1. freestanding ZrO$_{2}$ membrane with (010) faces and 6 cation layers, derived from the polar oIII polymorph (Pca2_1), bulk P along [001], NH$_{3}$ surface density of 1 per 27 Å² on each of the two faces: r2SCAN+rVV10 (remark: not checked against measurements) change from the bulk in the spacing between cation layers 1 and 2 (counted from the surface, mean of both faces) -3.2 %, change from the bulk in the spacing between cation layers 2 and 3 (counted from the surface, mean of both faces) 0.3 %, change from the bulk in the spacing between cation layers 3 and 4 (counted from the surface, mean of both faces) -0.8 %